We ran DFT (r2SCAN) on Zr at the Ta-terminated Cu(111)/B1-TaN(111) coincidence interface (substituting on the most open Cu site, one solute atom per 0.72 nm², matched at 13:9 surface cells, rotated by 13.9°, TaN strained by -2.3% and -2.3%) (remark: not checked against measurements; an idealized interface, with no sites tried inside the TaN; the partner has distorted) and found that its segregation energy relative to a substitutional site in bulk Cu (negative = favorable segregation) is -0.29 eV.
When P at the coherent interface of Cu(111) with two sheets of h-BN (substituting on the most compressed Cu site, one solute atom per 0.66 nm², matched at 1:1 surface cells, rotated by 0°, BN strained by 0.7% and 0.7%) is calculated with r²SCAN+rVV10 (remark: not checked against measurements; an idealized interface, with no sites tried inside the BN), the segregation energy relative to a substitutional site in bulk Cu (negative = favorable segregation) is 0.08 eV.
When Nb segregant at the N-terminated Cu(111)/TiN(111) coincidence interface (substituting on the most open Cu site, one solute atom per 0.66 nm², matched at 4:3 surface cells, rotated by 30°, TiN strained by -2.4% and -2.4%) is calculated with DFT (r2SCAN) (remark: not checked against measurements; an idealized interface, with no sites tried inside the TiN; may depend strongly on the coverage; the two sides sheared, so it depends on the coverage), the segregation energy relative to a substitutional site in bulk Cu (negative = favorable segregation) is -0.01 eV.
When tantalum impurity at the CSL Σ9 (114)[1-10] symmetric tilt boundary in fcc copper (substituting for Cu 3.2 Å from the boundary plane, one solute atom per 1.08 nm²) is calculated with DFT (r2SCAN) (remark: this method missed its lab check), the segregation energy relative to a substitutional site in bulk Cu (negative = favorable segregation) is -0.02 eV.